1. Zn3Cu3Cs2Se6 [R32, #155]: r2SCAN+rVV10 formation energy from the elements -0.76 eV atom⁻¹
2. SnGaIr2La [P4/nmm, #129]: DFT-PBE formation energy from the elements -0.65 eV atom⁻¹
3. MoRu2Sb [I4/mmm, #139], spin-unpolarized: DFT (r2SCAN) formation energy from the elements 0.13 eV atom⁻¹
4. SnCuMn [P4/nmm, #129]: DFT (r2SCAN) formation energy from the elements -0.03 eV atom⁻¹
5. WSb2O6 [P21/c, #14]: r2SCANh formation energy from the elements -1.79 eV atom⁻¹
6. CrVO4H [P21, #4]: r2SCAN+U+rVV10 formation energy from the elements -2.14 eV atom⁻¹
7. LiV2I6 [Fdd2]: r2SCAN+rVV10 formation energy from the elements -0.90 eV atom⁻¹
8. BaB6O10 [P21, #4]: DFT (r2SCAN) formation energy from the elements -2.72 eV atom⁻¹
9. gallium phosphate (GaPO4) [I-4, #82]: DFT-PBE formation energy from the elements -2.10 eV atom⁻¹ [lab value: GaPO4 (trigonal, P3121): formation enthalpy = -2.441 eV/atom]
10. Si2BON3 [R-3c]: DFT (r2SCAN) formation energy from the elements -1.66 eV atom⁻¹
11. In2Rb5Cs2Br9 [Amm2, #38]: r2SCAN+rVV10 formation energy from the elements -1.64 eV atom⁻¹
12. HgCs2GePo4 [I-42m, #121]: r2SCAN+rVV10 formation energy from the elements -0.51 eV atom⁻¹
13. SrO4 [I4/mmm]: DFT-PBE formation energy from the elements -1.10 eV atom⁻¹
14. Hf5C4S [P63/mmc, #194]: DFT-PBE formation energy from the elements -1.06 eV atom⁻¹
15. TlF2 [C2/c, #15]: r2SCAN+rVV10 formation energy from the elements -2.01 eV atom⁻¹
16. Mn2LiCsSb2 [I4mm, #107]: r2SCAN+rVV10 formation energy from the elements -0.50 eV atom⁻¹
17. TlCs2SbF6 [Fm-3m, #225]: DFT (r2SCAN) formation energy from the elements -2.55 eV atom⁻¹
18. K3CoO4 [Pmmm, #47]: r2SCAN+U formation energy from the elements -1.17 eV atom⁻¹
19. copper(II) bromide (CuBr2) [C2/m, #12]: r2SCAN+rVV10 formation energy from the elements -0.42 eV atom⁻¹ [lab value: formation enthalpy = -34 kcal/mol (298 K)]
20. FeLi2F4 [P-1, #2]: DFT (r2SCAN) formation energy from the elements -2.79 eV atom⁻¹
21. ZnPdRhCo [F-43m, #216]: DFT (r2SCAN) formation energy from the elements -0.22 eV atom⁻¹
22. MnLi2Cl4 [R3m, #160]: r2SCAN+U+rVV10 formation energy from the elements -1.86 eV atom⁻¹
23. PbAuYb [F-43m, #216]: DFT-PBE formation energy from the elements -0.56 eV atom⁻¹
24. lead(II) oxide (PbO) [P4/nmm, #129]: DFT (r2SCAN) formation energy from the elements -1.25 eV atom⁻¹ [lab value: formation enthalpy = -218.99 kJ/mol, or -1.1348 eV/atom (red, 298 K)]